Simulation summary

Crystal	System	Functional	H-N distance at the transition state (a bond that the reaction forms) [Å]	Sb-O distance at the transition state (a bond that the reaction forms) [Å]	O-H distance at the transition state (a bond that the reaction breaks) [Å]	Sb-N distance at the transition state (a bond that the reaction breaks) [Å]	Lower bound on the transition state's imaginary frequency [cm-1]
SiO2(101) surface (α-cristobalite) bearing 4.9 OH/nm² as single silanols	reaction O-H* + Sb(NMe2)3 → O-Sb(NMe2)2* + HNMe2 (first ligand exchange), 1.63 nm² cell	r2SCAN+rVV10	1.29	3.60	1.19	2.15	233